Calculated properties

1. Mg2Ge0.114Si0.886 in Fm-3m, random alloy: HSE06 bandgap calculated with spin–orbit coupling (SOC) 0.53 eV, computed band gap bowing parameter 0.02 eV